DFT results

Compound  Symmetry  System  Functional  m<sub>h</sub>* (harmonic average over directions) [m₀]
InAl<sub>2</sub>Sb<sub>3</sub>  P3m1  at 4.5 GPa  PBEsol+SOC  0.122